Simulation summary

Task: estimate the DFT-PBEsol result for Cd3Pt4Hg (I4/mmm).
Answer: lowest zone-center optical phonon frequency (negative if imaginary) 69.87 cm-1

Task: estimate the DFT-r2SCAN result for HfZr₂Zn₃ (#123).
Answer: density of states within about 0.2 eV of the Fermi energy 0.220 states/eV per atom, c-axis Drude plasma frequency 1.804 eV, direction-averaged resistivity scaling figure of merit (ρ0λ) 52.25 10⁻¹⁶ Ω m², product of resistivity and electron mean free path in the ab plane 49.44 10⁻¹⁶ Ω m² and ρ0λ along c 58.95 10⁻¹⁶ Ω m²

Task: estimate the rVV10 result for ordered Si₀.₇₅Ge₀.₂₅S₂ (#121).
Answer: formation energy per atom -0.6 eV atom⁻¹

Q: What does MACE-MPA-0 (machine-learned potential) give for AlB₃N₃P (#160)?
A: The elastic stiffness constant C44 is 94.36 GPa, the Hill-averaged Poisson ratio is 0.299, the polycrystalline longitudinal sound velocity is 10.84 km/s, the aggregate shear-wave velocity VS is 5.803 km/s and the Debye temperature from elastic wave velocities is 945.6 K.